First-principles data

rhombohedral Co2Cu5 [R-3m] | v2-sregTM | density of states within about 0.4 eV of the Fermi level: 0.495 states/eV per atom | spin polarisation near the Fermi level: -38.81 % | largest spin moment on one atom: 1.696 μB
cubic NiAlP [F-43m] | PBEsol | lowest optical phonon at the zone centre (negative if imaginary): 258.2 cm⁻¹